Calculations on the dissociative attachment process e + GeFI₃ → F + GeI₃⁻ in the gas phase with PBE0-D3(BJ)//ωB97X-D3(BJ) (remark: not checked against measurements) yield an Eth (thermochemical, 0 K) of 0.92 eV. With r2SCAN-D4//ωB97X-D3(BJ), we obtain for the gas-phase ion-pair formation e⁻ + CH2NHMe → CH3NHCH⁺ + H⁻ + e⁻ (parent molecule: methylaminomethyl radical) (remark: not checked against measurements) an Eth (thermochemical, 0 K) of 10.10 eV. With B2GP-PLYP-D3(BJ)//ωB97X-D3(BJ), we obtain for the gas-phase ion-pair formation e⁻ + As(tBu)Cl2 → As(tBu)Cl⁺ + Cl⁻ + e⁻ (remark: not checked against measurements) an Eth (thermochemical, 0 K) of 7.64 eV. Calculations on dissociative electron ionisation of an isolated WO₂(NH₂)₂ molecule into WO(NH₂)₂⁺, atomic oxygen and 2 outgoing electrons with ωB97M-V//ωB97X-D3(BJ) (remark: not checked against measurements) yield an Eth (thermochemical, 0 K) of 14.20 eV.